{"formula": "alpha-aluminum(III) oxide", "case": "F substituting for O adjacent to La substituting for Al (F(O)–La(Al)), charge 0, spin 1/2, about C1 symmetry, nucleus: F with 1 Al at 1.75 Å and 1 La at 2.22 Å, part of the defect, 2.72 Å from the atom with the most spin", "xc": "PBEsol on HSE06 geometries", "remark": "this charge is never the stable one; in a test radical the isotropic part was over 25% off the all-electron value", "¹⁹F isotropic hyperfine interaction A_iso [MHz]": 540, "anisotropic hf coupling A_aniso of ¹⁹F (A∥ = A_iso + 2A_aniso) [MHz]": 100}
{"formula": "zinc-blende gallium monoarsenide", "sg": "F-43m", "case": "N substituting for As adjacent to a missing Ga atom (N(As)–v(Ga)), in its lowest form at each charge", "xc": "HSE06", "remark": "the spin is unsure", "formation energy relative to the unstrained crystal at -1.5% hydrostatic volume strain, charge -1, Fermi energy at the valence band edge [meV]": -220, "formation energy relative to the unstrained crystal at +1.5% hydrostatic volume strain, charge -1, Fermi energy at the valence band edge [meV]": 193, "change in defect formation energy at -2% biaxial strain in the (001) plane, most favorable orientation, charge state -1, Fermi level at the VBM [meV]": -483, "change in defect formation energy at +2% biaxial strain in the (001) plane, most favorable orientation, charge state -1, Fermi level at the VBM [meV]": 95, "formation enthalpy change of the defect in charge state -1 with uniaxial loading along [110] to -1% strain, preferred orientation, Fermi energy at the valence-band edge [meV]": -202, "formation enthalpy change of the defect in charge state -1 with uniaxial loading along [110] to +1% strain, preferred orientation, Fermi energy at the valence-band edge [meV]": -15}
{"formula": "orthorhombic diantimony triselenide", "sg": "Pnma", "case": "Re substituting for Sb (Re(Sb)), on the 4c site with 5 Se neighbours at a mean 2.84 Å", "xc": "DD-RSH-CAM", "remark": "this charge state isn't settled", "distance between Re and its nearest neighbor Se in the 0 charge state [Å]": 2.40, "Re off-site displacement, q = 0 [Å]": 0.28, "distance between Re and its nearest neighbor Se in the -1 charge state [Å]": 2.40, "Re off-site displacement, q = -1 [Å]": 0.27}
{"formula": "reaction HF* + O* → OH* + F* on Pt(111)", "xc": "harmonic transition-state theory on r²SCAN+rVV10//rev-vdW-DF2", "remark": "the same calculation in rev-vdW-DF2 missed its lab check on barriers", "common logarithm of the rate constant of the forward reaction in s⁻¹ per site, at 200 °C and unit coverages": 6.0, "common logarithm of the rate constant of the forward reaction in s⁻¹ per site, at 300 °C and unit coverages": 6.9, "common logarithm of the rate constant of the forward reaction in s⁻¹ per site, at 400 °C and unit coverages": 7.6}
{"formula": "the reaction Rh(cod)(Cp)* + O* → Rh(Cp)* + cyclo[CH(O)CH2CH2CHCHCH2CH2CH]* on Rh(100)", "case": "cod: 1,5-cyclooctadiene", "xc": "RPBE//rev-vdW-DF2", "remark": "this method puts whole depositions too far uphill", "ΔrE for separately adsorbed species [eV]": -0.55}
{"formula": "antiferrodistortive strontium titanium trioxide", "case": "Mn substituting for Ti (Mn(Ti)), charge 0, spin 3/2, about C1 symmetry, nucleus: O with 1 Mn at 1.86 Å, 1 Ti at 2.07 Å and 4 Sr at 2.68 to 2.76 Å, 1.86 Å from the atom with the most spin, mean of 2 alike", "xc": "r²SCAN on HSE06 geometries", "remark": "some of the distortion may be the host's own; its structure isn't quite that of the measured centre", "¹⁷O nuclear quadrupole coupling e²Qq/h [MHz]": -4.86, "spin-up minus spin-down electron count in the atom's Voronoi cell [electrons]": 0.049}
{"formula": "clean monoclinic ZrO2(-111)", "case": "ordered monolayer of the amine C6H7N (R-NH2 → RNH2*, R = phenyl), 2.25 molecules per nm², 1 per cell", "xc": "rev-vdW-DF2", "remark": "not checked against measurements", "grafting energy per molecule from the vapour onto the ungrafted surface (favourable when negative) [eV]": -1.54, "area-normalised energy of reaction between the uncoated substrate and the vapour (negative when exothermic) [eV/nm²]": -3.5}
{"formula": "amorphous Co50Mo50", "case": "melt-quenched, begun with parallel moments", "xc": "LDA on PBEsol geometries", "remark": "a learned potential made the glass", "D(EF) [states/(eV atom)]": 1.2}
{"formula": "bare Al(111) surface", "case": "F atom (bonded to C; one of 6 alike) of intact adsorbed hexafluoroacetylacetone (enol), coverage 0.91 per nm²", "xc": "RPBE ΔSCF on r²SCAN+rVV10 geometries", "remark": "its lab check passed, but had no case like this; the hole is probably overscreened in this small cell", "F 1s core-level binding energy (CLBE, Fermi-level reference, aligned to one measured peak) [eV]": 688.24}
{"formula": "clean cubic TaN(100) in a distorted geometry", "case": "C atom (bonded to 3 H and C; one of 6 alike) of intact adsorbed W(NtBu)2(NMe2)2, coverage 0.65 per nm²", "xc": "PBEsol ΔSCF on r²SCAN+rVV10 geometries", "remark": "not checked against measurements; the thin slab distorts; the surface is metastable, as it has a lower form; the slab is probably too thin, so it may be 0.4 eV off; at best metastable, as a reacted form is lower; a bond of the surface opens; the hole is probably overscreened in this small cell; a charge-transfer final state, so the main line may lie higher", "core-level C 1s binding-energy shift (relative to C bonded to 3 H and C in gaseous W(NtBu)2(NMe2)2, after adding the adsorbate-free surface's work function) [eV]": -0.57}
{"formula": "In2O3 in the amorphous phase", "case": "O atom (bonded to 3 In; 2.69 Å from the defect) at an O vacancy with one H 2.5 Å away (charge -1; as H on metal; the missing O was bonded to 3 In; the metals nearest to the vacant site are In at 1.7 Å, In at 2.0 Å, In at 2.5 Å, In at 3.3 Å and In at 4.0 Å)", "xc": "r2SCAN", "remark": "not checked against measurements; a learned potential made the glass; it may ionize in a larger cell; metals trap two of the electrons, and in HSE06 such forms are almost never as stable as charge +1; without the cell's charged background, about 0.2 eV higher per unit of positive charge; with the core hole its sign may differ", "initial-state chemical shift of the O 1s binding energy from its mean in the defect-free film [eV]": 0.04, "change in the atom's initial-state O 1s binding energy on introducing the defect [eV]": 0.04}
{"formula": "reaction Ru(Me-amd)* → Ru(CH3NC(CH3)NCH2)* + H* on Al/Ru-terminated RuAl(110)", "case": "Me-amd: N,N'-dimethylacetamidinate", "xc": "harmonic transition-state theory on r²SCAN+rVV10//rev-vdW-DF2", "remark": "the same calculation in rev-vdW-DF2 missed its lab check on barriers; the slab's lower magnetic state isn't used", "200 °C forward rate constant, log10(k/s⁻¹)": 7.3, "300 °C forward rate constant, log10(k/s⁻¹)": 7.8, "400 °C forward rate constant, log10(k/s⁻¹)": 8.2, "lg(k_rev/s⁻¹) at 300 °C, site-normalised, unit coverages": 2.9}
{"formula": "CH2C(CH)NH* → CH2C(CH)N* + H* on θ-CuAl2(101) (Al/Cu-terminated)", "xc": "harmonic transition-state theory on rev-vdW-DF2", "remark": "this method missed its lab check on barriers; a pose that displaces a surface atom is lower", "200 °C forward rate constant, log10(k/s⁻¹)": 3.7, "300 °C forward rate constant, log10(k/s⁻¹)": 5.3, "400 °C forward rate constant, log10(k/s⁻¹)": 6.5}
{"formula": "amorphous oxide with a metal composition of In:Ga:Zn = 3:1:1", "case": "O atom (bonded to 2 In and 1 Ga; to 3 In and 1 Ga without the defect; 3.23 Å from the defect) at interstitial H (charge -1; as a hydroxyl; nearest metals In at 2.4 Å, In at 2.7 Å, In at 2.7 Å, In at 3.0 Å and Ga at 3.2 Å)", "xc": "r2SCAN", "remark": "not checked against measurements; a learned potential made the glass; the structure isn't a minimum in HSE06; it may ionize in a larger cell; metals trap two of the electrons, and in HSE06 such forms are almost never as stable as charge +1; without the cell's charged background, about 0.2 eV higher per unit of positive charge; with the core hole its sign may differ", "initial-state chemical shift of the O 1s binding energy from its mean in the defect-free film [eV]": -0.11, "change in the atom's initial-state O 1s binding energy on introducing the defect [eV]": -0.32}
{"formula": "amorphous oxide with a metal composition of In:Ga:Zn = 1:3:6", "case": "O atom (bonded to 4 Zn; 3.10 Å from the defect) at an O vacancy holding one H (charge -1; as H on metal; the missing O was bonded to 2 Ga and 1 Zn; nearest metals Ga at 1.7 Å, Zn at 1.9 Å, Ga at 2.5 Å, Zn at 3.2 Å and Ga at 3.3 Å)", "xc": "r2SCAN", "remark": "such values missed their lab check; a learned potential made the glass; it may ionize in a larger cell; metals trap two of the electrons, and in HSE06 such forms are almost never as stable as charge +1", "¹⁷O quadrupole coupling constant (C_Q) [MHz]": 1.30, "quadrupolar asymmetry": 0.42}
{"formula": "the aqueous cleavage of the Ge-Ge bond of GeH(OH)2-GeH3 (a cluster model of germanium) by OH⁻ with N(CH3)4⁺", "case": "3 further explicit waters, etchant at 1 mol/L, its parts already together, associative path", "xc": "r²SCAN-D4/SMD//B3LYP-D4", "remark": "this method missed its lab check", "ΔG of the product complex vs. separated reactants (25 °C) [kJ/mol]": -5.3}